First-principles data

r2SCAN ΔSCF on r2SCAN+rVV10 geometries predicts that an O atom (bonded to C, and to Si of the surface) of intact adsorbed CF3COOH on dried amorphous SiO2, with strained, exposed Si and 1.4 free OH per nm² (coverage 0.69 per nm²) (remark: its lab check passed, but had no case like this; one small patch, and a learned potential made the glass; the surface is metastable, as it has a lower form; at best metastable, as a reacted form is lower) has an O 1s core-level binding energy (CLBE, from the surface's pre-adsorption vacuum level, aligned to one measured peak) of 540.49 eV, a XPS chemical shift of O 1s from the substrate component of 2.32 eV, an initial-state contribution to the O 1s core-level shift relative to the substrate peak of 2.34 eV and a final-state relaxation term in BE(O 1s) − BE(substrate O 1s) of -0.02 eV.
r2SCAN ΔSCF on r2SCAN+rVV10 geometries gives an O atom (bonded to C and Si; O-C 1.41 Å, O-Si 1.68 Å) of intact adsorbed Si(OEt)4 on a-HfO₂ functionalized with OH at 6.7 groups/nm² (adsorbate coverage of 0.84 per nm²) (remark: its lab check passed, but had no case like this; one small patch, and a learned potential made the glass; a bond of the surface opens) an O 1s core-level binding energy (CLBE, from the surface's pre-adsorption vacuum level, aligned to one measured peak) of 536.44 eV, a XPS chemical shift of O 1s from the substrate component of 2.09 eV, an initial-state contribution to the O 1s core-level shift relative to the substrate peak of 0.63 eV and a final-state relaxation term in BE(O 1s) − BE(substrate O 1s) of 1.46 eV.
r2SCAN ΔSCF on r2SCAN+rVV10 geometries predicts that a surface O atom (bonded to H and Al, and to Sn of the adsorbate; donating 2 H bonds to O; 0.3 Å above the adsorbate-free surface's top heavy atom) beside intact adsorbed SnCl4 on hydroxylated alpha-phase Al₂O₃ (0001) with 15.3 × 10¹⁴ bridging OH groups per cm² (adsorbate coverage of 0.73 per nm²) (remark: its lab check passed, but had no case like this; a bond of the surface opens) has an O 1s core-level binding energy (CLBE, from the surface's pre-adsorption vacuum level, aligned to one measured peak) of 536.61 eV, a XPS chemical shift of O 1s from the substrate component of 2.37 eV, an initial-state contribution to the O 1s core-level shift relative to the substrate peak of 2.43 eV and a final-state relaxation term in BE(O 1s) − BE(substrate O 1s) of -0.06 eV.